Computed values

Crystal	Space group	System	Method	Remark	Net spin on all the Hf atoms [electrons]	Net spin on all the O atoms [electrons]
HfO2	Pca21	vacancy of Hf next to a vacancy of O, charge -1, spin 1/2, on the O site with 3 Hf at a mean 2.10 Å, about C1 symmetry	r2SCAN on HSE06 geometries	this charge is never the stable one; the electron may be partly the host's own	-0.03	1.03